Simulation summary

Task: estimate the r²SCAN result for a complex of a H interstitial defect and substitutional B in Si (charge 0, C3v symmetry, atom: the defect's H, with 1 B and 1 Si as neighbours).
Answer: highest single-atom vibrational wavenumber with all other atoms frozen 1979 cm-1, ν̃_E (intermediate-stiffness axis, all other atoms fixed) 383 cm-1 and lowest principal Einstein frequency of the atom with the rest of the lattice held fixed 380 cm-1

Q: What does rev-vdW-DF2 give for Co(PF2)(PF3) adsorbed on Al/Co-terminated CoAl(110) (remark: some starts fell apart, so it may be short-lived)?
A: The q_Bader(ads) is -0.62 e, the work-function difference between the surface with and without the adsorbate, one adsorbate per 0.91 nm² is 0.60 eV and the highest adsorbate normal-mode frequency (harmonic approximation) is 842 cm-1.

Q: What does HSE06+rVV10 on r²SCAN+rVV10 geometries give for one Mo atom on free-standing pristine monolayer 1H-WSe2, at 4% biaxial tension (remark: not checked against measurements; may not be converged; a trap on the path costs more to leave; assumes that the spin changes freely)?
A: The out-of-plane migration barrier through the layer from the landing site is 0.47 eV.

Task: estimate the GGA-PBEsol result for P21/c Hf0.5Zr0.5O2 with 6.25% of the cations replaced by Be, charge-balanced by O vacancies at 3.12% site concentration (fully relaxed Hf15Zr15Be2O62 supercell, one special quasi-random structure) (remark: not checked against measurements).
Answer: theoretical electronic band gap (counting any defect levels) 3.75 eV

Task: estimate the LAK on r²SCAN geometries result for an O atom (bonded to 1 In, 1 Ga and 2 Zn; to 2 In and 2 Zn without the defect; 2.28 Å from the defect) at an O vacancy holding one H (charge -1; as H on metal; the missing O was bonded to 2 Ga and 1 Zn; nearest metals Zn at 1.5 Å, Ga at 1.7 Å, Ga at 2.1 Å, In at 3.3 Å and In at 3.8 Å) in amorphous InGaZnO4 with a low mass density of 5.24 g cm⁻³ (remark: such values missed their lab check; a learned potential made the glass; metals trap two of the electrons, and in HSE06 such forms are almost never as stable as charge +1; the sign means little, as η is near 1).
Answer: ¹⁷O C_Q -2.43 MHz

Q: What does PBE0-D3(BJ) give for the gas-phase reaction CF3Cl → CF2Cl + F?
A: The bond dissociation enthalpy at 298 K is 495.1 kJ mol⁻¹ and the ΔS of reaction at T = 298 K and p = 1 bar is 159 J/(mol K).

Task: estimate the RPBE + harmonic transition-state theory on rescaled r²SCAN geometries and vibrations result for interstitial Cl (Cl_i) diffusion in Ni3Al (Pm-3m) (remark: not checked against measurements; run without spin, though r2SCAN would give the crystal moments; the small cell strains the interstitial, raising its energy; the small cell strains the saddle, raising its energy; most of the impurity would be trapped at vacancies, so a measured diffusivity would be lower).
Answer: log₁₀ D (D in m²/s) at 100 °C -20.0, log₁₀ D (D in m²/s) at 400 °C -14.1, log₁₀ D (D in m²/s) at 800 °C -11.4, Arrhenius activation energy E_a of diffusion at 400 °C 0.97 eV and log₁₀[D₀/(m² s⁻¹)] at 400 °C -6.8

Q: What does r²SCAN-D4//PBE0-D3(BJ) give for the gas-phase reaction Ge(NEt2)2 → Ge(NHEt)(NEt2) + C2H4 (remark: not checked against measurements)?
A: The reaction enthalpy ΔH_r at T = 298 K is 61.0 kJ mol⁻¹.

Q: What does RPBE give for Al at the Σ17 (410)[001] symmetric tilt grain boundary in fcc Cu (solute coverage of 1.26 nm⁻²) (remark: the same calculation in r2SCAN missed its lab check)?
A: The solute segregation energy from its most stable site in bulk Cu to the most favourable segregation site (negative for exothermic segregation) is -0.06 eV.

Task: estimate the CCSD(T)//ωB97X-D3(BJ) result for gaseous GaMe(OMe)2 (name: dimethoxo(methyl)gallium) (remark: not checked against measurements).
Answer: ionization energy without geometry relaxation 9.95 eV, adiabatic ionization potential with rearrangement of the cation 8.64 eV, EA_ad 0.28 eV and negative-ion vertical detachment energy 1.43 eV

Q: What does CCSD(T)//PBE0-D3(BJ) give for the gas-phase reaction SbBr3 + HF → SbFBr2 + HBr (remark: not checked against measurements)?
A: The reaction enthalpy ΔH_r at T = 298 K is 31.2 kJ mol⁻¹.

Q: What does rev-vdW-DF2 give for SiCl2 adsorbed on W(110) (remark: some starts fell apart, so it may be short-lived)?
A: The adsorption-induced change in zero-point energy is 0.03 eV, the q_Bader(ads) is -0.64 e, the work-function difference between the surface with and without the adsorbate, one adsorbate per 1.14 nm² is -0.17 eV and the highest adsorbate normal-mode frequency (harmonic approximation) is 402 cm-1.

Q: What does r²SCAN+rVV10 give for a C atom (in C6H15O3Ti; bonded to 3 H and C; one of 4 alike) of the adsorbed product of the step O-Ti(OiPr)3* + H2O → O-Ti(OH)(OiPr)2* + iPrOH (earlier: Ti(OiPr)4 binds at O-H and loses OiPr as iPrOH) on hydroxylated anatase TiO2(001), with 4.7 terminal OH per nm² (coverage 0.78 per nm²) (remark: the real surface's full reconstruction is left out; the product may have lower forms)?
A: The C–H bond length is 1.09 angstrom, the d(C–C) is 1.52 angstrom and the height above the topmost non-hydrogen atom of the adsorbate-free surface is 2.7 angstrom.

Task: estimate the r²SCAN result for an O atom (bonded to 1 Ga and 3 Zn; 3.77 Å from the defect) at interstitial H (charge -1; as a hydroxyl; nearest metals Zn at 2.4 Å, Zn at 2.5 Å, In at 2.6 Å, In at 2.6 Å and In at 2.7 Å) in amorphous indium gallium zinc oxide with an atomic ratio of In:Ga:Zn = 2:1:3 (remark: such values missed their lab check; a learned potential made the glass; metals trap two of the electrons, and in HSE06 such forms are almost never as stable as charge +1; includes a lasting rearrangement of the glass).
Answer: ¹⁷O C_Q -2.47 MHz and electric-field-gradient (EFG) asymmetry η 0.78

Q: What does rev-vdW-DF2 give for the band of the bend of OH bonded to two Sr (mixed with the skeletal bend at OH bonded to two Sr and Ti; 5 modes per cell) on hydroxylated tetragonal SrTiO3(001), SrO-ended, with 3.3 OH that bridge two Sr and 3.3 lattice OH per nm² (supercell cross-section 1.2 nm²) (remark: such values missed their lab check in r2SCAN+rVV10; the real surface's full reconstruction is left out)?
A: The intensity-weighted band centre (harmonic) is 471 cm-1.

Q: What does PBE0-D3(BJ)//ωB97X-D3(BJ) give for F⁻ formation from gaseous WFCl2 by electron-induced ion-pair dissociation, leaving WCl2⁺ (remark: not checked against measurements)?
A: The 0 K thermochemical limit for the reaction is 10.42 eV.

Q: What does HISS give for an O vacancy decorated with 2 H atoms close to the a-Al2O3/bixbyite-In2O3(001) interface (in bixbyite In2O3, 0.0 Å from interface 1) (remark: one site in one model; the passivant doesn't stay bonded at the defect; a nearby site is lower; a lower state of another sort isn't counted; its depth differs with its charge; not checked against measurements)?
A: The binding energy (positive if bound) relative to 2 free H atoms (Fermi level at the VBM of bixbyite In2O3) is 10.01 eV and the binding energy (positive if bound) relative to 2 free H atoms (Fermi level at mid-gap of bixbyite In2O3) is 6.46 eV.

Task: estimate the B3LYP-D4/C-PCM result for the third transition state in the aqueous cleavage of the Si-N bond of Si(NH2)2(OH)-NHSiH3 (a cluster model of silicon nitride) by HF with H3PO4 (3 further explicit waters, etchant at 1 mol/L, its parts already together, associative path; at this point: 2 H transfers).
Answer: silicon–nitrogen separation along the bond to the leaving group 1.822 angstrom and imaginary frequency (absolute value) 541 cm-1

Q: What does HSE06 on r²SCAN+rVV10 geometries give for Lu-doped rocksalt Al0.75Sc0.25N with 12.5% of the cation sites substituted (fully relaxed Al30Sc12Lu6N48 supercell, one special quasi-random structure) (remark: this method missed its lab check)?
A: The theoretical electronic band gap (counting any defect levels) is 2.08 eV.

Task: estimate the optB88-vdW//rev-vdW-DF2 result for the elementary step CH2C(O)CHC* + O* → CHC(O)CHC* + OH* on Mo(110) (remark: not checked against measurements).
Answer: energy change of the surface reaction, each species adsorbed on its own 1.17 eV

Task: estimate the detailed balance with unit sticking on rev-vdW-DF2 result for Al(C2H5)2Cl adsorbate on Al3Ta(110), Al-terminated (remark: this method missed its lab check on binding energies; some starts fell apart, so it may be short-lived).
Answer: common logarithm of the desorption rate coefficient k_des in s⁻¹ at 200 °C 0.9, common logarithm of the desorption rate coefficient k_des in s⁻¹ at 300 °C 3.9 and common logarithm of the desorption rate coefficient k_des in s⁻¹ at 400 °C 6.0

Q: What does r²SCAN-D4//rev-vdW-DF2 give for solid Mo(C4H6)3 (C4H6 has SMILES C=CC=C) (molecular crystal in P63/m with Z = 2 in the primitive cell, ordered approximant of a disordered structure) (remark: the same calculation in rev-vdW-DF2 missed its lab check on differences between like compounds)?
A: The sublimation energy at 0 K without ZPE is 85.7 kJ mol⁻¹, the solid-to-gas enthalpy change at 298 K is 81.0 kJ mol⁻¹ and the ΔE_disp (D4 part of the static sublimation energy) is 57.6 kJ mol⁻¹.

Task: estimate the ωB97M-V//r²SCAN+rVV10 result for OH on C-type (bixbyite) In2O3(111) after fluorination to 3.4 bridging F per square nanometre (molecular adsorption, coverage 0.56 nm⁻²) (remark: not checked against measurements).
Answer: adsorption energy E_ads (negative = exothermic) -0.92 eV

Task: estimate the B2GP-PLYP-D3(BJ)//ωB97X-D3(BJ) result for Br-atom loss on electron ionization of gaseous CFBr (products: CF⁺ + Br + 2 e⁻) (remark: this method's mean absolute error is over its lab check's limit).
Answer: 0 K thermochemical limit for the reaction 11.81 eV